Calculated properties

Within B2GP-PLYP-D3(BJ)//ωB97X-D3(BJ), the gas-phase dissociative electron attachment e⁻ + AlMe(OH)2 → AlMe(OH) + OH⁻ (remark: not checked against measurements) is found to have a thermochemical threshold Eth(0 K) of 3.78 eV.
A Sb-for-Ga substitution in gallium phosphide (net charge +2 per defect, number density 1 x 10^20/cm^3, scattering by free charge carriers excluded) was studied in r2SCAN + T-matrix and Boltzmann transport (remark: this method missed its lab check on dopants that give free carriers), where its lattice thermal conductivity at 300 K with defect scattering from the mass difference only equals 56.8 W m-1 K-1.
The etch step (*Ge)(*Si)(*SiF)SiF + HF(g) → (*Ge)(*SiF)SiF2 + *SiH (HF breaking the Si-Si back bond; Ge in place of one of the site's Si neighbours) on Si(100)-(2×1), with one F on each dimer atom (1.18 nm² cell) was studied in transition-state theory on rev-vdW-DF2//r2SCAN+rVV10 (remark: r2SCAN+rVV10 missed its lab check on barriers), where its log₁₀ of the barrier-crossing rate (s⁻¹ per free site) from the gas phase at 25 °C and 1 Torr equals -15.1, its log₁₀ of the barrier-crossing rate (s⁻¹ per free site) from the gas phase at 250 °C and 1 Torr equals -7.3, its log₁₀ of the barrier-crossing rate (s⁻¹ per free site) from the gas phase at 600 °C and 1 Torr equals -3.1, its base-10 logarithm of the first-order rate constant in s⁻¹ for reaction of the adsorbed reactant at 25 °C equals -11.3, its base-10 logarithm of the first-order rate constant in s⁻¹ for reaction of the adsorbed reactant at 250 °C equals -1.2 and its base-10 logarithm of the first-order rate constant in s⁻¹ for reaction of the adsorbed reactant at 600 °C equals 4.1.
Within scalar-relativistic Hartree-Fock, an isolated neutral C–F atom pair (lowest electronic state found, classical scattering, repulsive part of the potential, vs. center-of-mass energy) (remark: not checked against measurements) is found to have a cross section for momentum transfer at an energy of 100 eV of 1.18 Å², a cross section for momentum transfer at an energy of 300 eV of 0.663 Å², a cross section for momentum transfer at an energy of 1000 eV of 0.258 Å² and a cross section for momentum transfer at an energy of 3000 eV of 0.0853 Å².
Within HSE06 on r2SCAN geometries, a Ga atom (neighbours O at 1.81, 1.83, 1.86 and 1.87 Å; nearest metal Zn at 2.82 Å; 4.49 Å from the defect) at an O vacancy (charge +1; the missing O was bonded to 4 Zn; nearest metals Zn at 1.8 Å, Zn at 2.2 Å, Zn at 2.2 Å, Zn at 2.5 Å and Zn at 3.3 Å) in amorphous gallium-zinc oxide (1:2 Ga:Zn) (remark: a learned potential made the glass; it may ionize in a larger cell; this form is never the stable one in HSE06) is found to have a s-channel spin population in the atom's projector augmented-wave sphere of 0.005 electrons, an atomic p spin population (PAW sphere) of 0.003 electrons and an on-site d spin population (PAW sphere) of 0.000 electrons.
Within HSE06 on r2SCAN geometries, a Ga atom (bonded to 5 O; 3.07 Å from the defect) at interstitial H (charge +1; as a hydroxyl; nearest metals Ga at 2.5 Å, Ga at 2.5 Å, Zn at 2.6 Å, Zn at 2.9 Å and Ga at 3.1 Å) in amorphous gallium-zinc oxide (5:1 Ga:Zn) (remark: such values missed their lab check; a learned potential made the glass) is found to have a ⁷¹Ga NMR quadrupolar coupling parameter C_Q of -17.8 MHz.
A Zn atom (bonded to 2 C) of gaseous diisopropylzinc (Zn(iPr)2) (isolated molecule) was studied in r2SCAN on r2SCAN+rVV10 geometries, where its net Bader charge of the zinc atom in the ground state equals 0.73 e and its Bader charge on core-ionised Zn, counting the hole's positive charge equals 1.26 e.
A C atom (in C2H5Zn; bonded to 2 H, C and Zn) of the adsorbed product of the step ZnEt2 → ZnEt* + Et* on (2×2)-O/Ru(0001) (0.25 ML, hcp hollow) (surface coverage 0.99 nm⁻²) was studied in RPBE ΔSCF on r2SCAN+rVV10 geometries (remark: its lab check passed, but had no case like this; the product may have lower forms), where its carbon 1s electron binding energy below the Fermi level after calibration against a single experimental peak equals 283.30 eV.
Within r2SCAN, an O atom (bonded to 1 In, 1 Ga and 1 Zn; 3.06 Å from the defect) at interstitial H (charge -1; as a hydroxyl; nearest metals Ga at 2.4 Å, Zn at 2.6 Å, In at 2.6 Å, Ga at 3.0 Å and Ga at 3.1 Å) in amorphous InGaZnO4 of low density (4.75 g/cm³) (remark: such values missed their lab check; a learned potential made the glass; metals trap two of the electrons, and in HSE06 such forms are almost never as stable as charge +1; includes a lasting rearrangement of the glass) is found to have a ¹⁷O quadrupole coupling constant (C_Q) of 3.97 MHz and a quadrupole asymmetry parameter η of 0.52.
tungsten on the indium site near the interface of a-HfO2 on a-In3GaZn2O8 (distance from interface 1 into the amorphous In3GaZn2O8: 6.6 Å) was studied in HISS (remark: one site in one model; the glass itself may hold the carrier; the same calculation in HSE06 missed its lab check), where its thermodynamic transition level ε(+3/+2) relative to the valence band maximum of amorphous In3GaZn2O8 equals 2.84 eV.
Within r2SCAN ΔSCF on r2SCAN+rVV10 geometries, a C atom (in C9H21HfO3; bonded to H, O and 2 C; one of 3 alike) of the adsorbed product of the step O-H* + Hf(OiPr)4 → O-Hf(OiPr)3* + iPrOH on hydroxylated monoclinic HfO2(-111), with 2.3 terminal OH and 2.3 bridging OH per nm² (coverage 0.76 per nm²) (remark: not checked against measurements; the product may have lower forms) is found to have a core-level C 1s binding-energy shift (relative to C bonded to H, O and 2 C in gaseous Hf(OiPr)4) of 0.07 eV, an initial-state part of the C 1s shift (relative to C bonded to H, O and 2 C in gaseous Hf(OiPr)4) of 0.87 eV and a final-state (screening) part of the C 1s shift (relative to C bonded to H, O and 2 C in gaseous Hf(OiPr)4) of -0.80 eV.
the gas-phase addition RuO4 + SiH2Cl2 → RuO3(SiH2ClO)Cl was studied in transition-state theory with Eckart tunneling on r2SCAN-D4//ωB97X-D3(BJ) (remark: not checked against measurements; may be far slower at low pressure), where its log10 of the high-pressure-limit rate constant (cm³ molecule⁻¹ s⁻¹) at 100 °C equals -28.3, its log10 of the high-pressure-limit rate constant (cm³ molecule⁻¹ s⁻¹) at 200 °C equals -25.2, its log10 of the high-pressure-limit rate constant (cm³ molecule⁻¹ s⁻¹) at 300 °C equals -23.2 and its log10 of the high-pressure-limit rate constant (cm³ molecule⁻¹ s⁻¹) at 400 °C equals -21.8.
Within ωB97M-V/SMD//B3LYP-D4, the aqueous cleavage of the Si-Cl bond of Si(SiH3)3-Cl (a cluster model of silicon after a halogen's etch) by HO2⁻ (keeping its O-O bond) (associative pathway, 3 additional explicit waters, etchant concentration 1 mol/L) (remark: this method missed its lab check; rough, as its top isn't a saddle) is found to have an effective activation Gibbs energy at 25 °C (maximum rise above the lowest preceding minimum, reactants included) of 38.5 kJ mol⁻¹ and a log10 of the pseudo-first-order Eyring rate constant per bond in s⁻¹ at 25 °C and 1 mol/L etchant of 6.0.
the AlCu(110) surface (C2/m, no. 12) (outer planes as cut: Al/Cu/Al/Al at depths of 0.0/0.4/0.8/1.3 Å, axes: 12.1 × 4.1 × 6.9 Å) was studied in RPBE//rev-vdW-DF2 (remark: not checked against measurements; the surface reconstructs far from this termination), where its surface energy (at mid-range chemical potentials) equals 1.3 J/m^2.
gaseous SnH2(NiPr2) (name: (diisopropylamido)dihydridotin) was studied in ωB97M-V//ωB97X-D3(BJ) (remark: not checked against measurements), where its adiabatic electron affinity Eea equals 1.88 eV.
Within r2SCAN on r2SCAN+rVV10 geometries, a surface Al atom (bonded to 3 O, and to C of the adsorbate; 0.6 Å above the adsorbate-free surface's top heavy atom; one of 2 alike) beside reacted AlMe3 (split into CH3Al (on O) and 2 × CH3 (on Al)) on clean α-Al2O3(0001) slab (surface coverage 0.73 nm⁻²) (remark: other products may be lower) is found to have a net Bader charge of the aluminum atom in the ground state of 2.43 e and a Bader charge on core-ionised Al, counting the hole's positive charge of 2.79 e.